Computed values

crystal	space group	system	theory	remark	substitutional energy [eV]
AuAlAsBr	#9	Ga substituting for Al, substitution level 1/8	DFT (PBEsol)	-	0.51
TiNbC2	#166	B substituting for C, substitution level 1/14	PET-OMat-S (machine-learned potential)	-	0.36
InAl2N3	#156	Ga substituting for Al (site 2 of 4), substitution level 1/12	r2SCAN+D4	doubtful: it includes the strain energy of another functional's geometry	1.88
TlCl	#63	Br substituting for Cl, substitution level 1/12	DFT (r2SCAN)	-	0.22
MnB2	#191	Mo substituting for Mn, substitution level 1/8	DFT (PBEsol)	doubtful	0.53
GaAl5As6	#25	Ge substituting for As (site 3 of 4), substitution level 1/24	DFT (PBE)	doubtful: it includes the strain energy of another functional's geometry	1.53
cubic BN	-	Al substituting for B, substitution level 1/27	r2SCAN+rVV10	-	2.44
ordered Ta0.25Nb0.75P	#25	Hf substituting for Nb (site 3 of 3), 1-in-12 doping, with -1.2% equibiaxial strain parallel to (010), a {100} plane of the underlying tetragonal lattice	DFT (PBEsol)	-	-0.04
Ge2Si	Pm	Ga substituting for Si (site 2 of 4), 1 in 8	rVV10	doubtful: it includes the strain energy of another functional's geometry	0.14
Ti2Ni2AlSb	#160	Zr substituting for Ti (site 1 of 2), substitution level 1/8	DFT-LDA	doubtful: it includes the strain energy of another functional's geometry	-0.16
InAl2As3	#156	Zn substituting for Al (site 2 of 2), substitution level 1/8	PET-OMat-S (machine-learned potential)	-	0.79
LiAgCl2	#141	K substituting for Ag, substitution level 1/8	DFT (PBE)	doubtful: it includes the strain energy of another functional's geometry	-2.86
ordered Sn0.2Ge0.2Si0.6	#160	In substituting for Sn (site 2 of 2), substitution level 1/6	DFT (r2SCAN)	-	0.39
ordered Mg0.5Zn0.5Se	#156	Br substituting for Se (site 2 of 6), substitution level 1/18	PBE+D3(BJ)	doubtful: it includes the strain energy of another functional's geometry	1.16
ordered W0.5Mo0.5SeTe	#187	I substituting for Se, substitution level 1/8	vdW-DF-cx	doubtful: it includes the strain energy of another functional's geometry	1.32
ordered Hf0.5Ti0.5N	#123	W substituting for Ti, substitution level 1/8	DFT-LDA	-	3.46
zinc-blende SiC	-	Ga substituting for Si, substitution level 1/16	WC	doubtful: it includes the strain energy of another functional's geometry	2.68
CdZn2Se3	#156	Cl substituting for Se (next to 3 Cd and 1 Zn), substitution level 1/12	DFT-LDA	-	0.37
TaWMo2	#225	Fe substituting for Mo, substitution level 1/16	DFT (PBEsol)	-	0.51
GdPd2P2	#139	Pt substituting for Pd, substitution level 1/10	SevenNet-0 (machine-learned potential)	-	0.17
ScGeSbTe4	#160	Ga substituting for Ge, substitution level 1/4	rev-vdW-DF2	-	-0.36
β-WSi2	-	Mn substituting for W, substitution level 1/9	r2SCAN+rVV10	-	0.60
CoPdSi	#189	As substituting for Si (next to 6 Co and 3 Pd), substitution level 1/9	PET-OMat-S (machine-learned potential)	-	0.77
InGa2Sb3	#156	As substituting for Sb (next to 3 Ga and 1 In), substitution level 1/12	DFT (PBE)	-	-0.08